MACE-MPA-0 (machine-learned potential) predicts that PtNi3Al4 (R3) has a min. optical phonon freq. at Γ (imag. as negative) of 115.0 cm-1.